rhombohedral LaAlO3, Sc_{Al} | DFT (r2SCAN) (remark: this charge state isn't settled) | shortest Sc–O separation, defect charge +1 2.01 Å | Sc displacement from the ideal lattice site, charge state +1 0.01 Å
rhombohedral BaTiO3 in R3m, Sc_{Ba} | DD-RSH-CAM | shortest Sc–O separation, defect charge +1 2.05 Å | Sc displacement from the ideal lattice site, charge state +1 0.92 Å | shortest Sc–O separation, defect charge 0 2.04 Å | Sc displacement from the ideal lattice site, charge state 0 0.92 Å
ferroelectric LiTaO3 in R3c, Sc on Ta's site | DFT (r2SCAN) (remark: this charge state isn't settled) | shortest Sc–O separation, defect charge +2 1.96 Å | Sc displacement from the ideal lattice site, charge state +2 0.27 Å | shortest Sc–O separation, defect charge +1 1.95 Å | Sc displacement from the ideal lattice site, charge state +1 0.51 Å | shortest Sc–O separation, defect charge -1 2.02 Å | Sc displacement from the ideal lattice site, charge state -1 0.11 Å